According to PET-OMAD-S (machine-learned potential), CaSiN2 (space group I-42d) has a bulk modulus of 138 GPa.

At the hybrid DFT (HSE06) level, InGa$_2$Al$_2$As$_5$ (space group I-4m2) shows a lowest optical phonon at the zone centre (negative if imaginary) of 55.35 cm⁻¹.

At the hybrid DFT (HSE06) level, ScInN$_2$ (space group P3m1) (pressurized to 8 GPa) shows a calculated band gap of 2.61 eV.

According to PET-OMat-S (machine-learned potential), InGa$_6$P$_5$As$_2$ (space group R3m) (uniaxial strain ∥ [11-20]: -0.75%) (remark: without LO-TO splitting) has a highest zone-center phonon of 363 cm-1.